Simulation summary

According to DFT (r2SCAN), LiZn2GaO4 (Pmn21, No. 31) has a volume per atom of 11.3 Å^3/atom.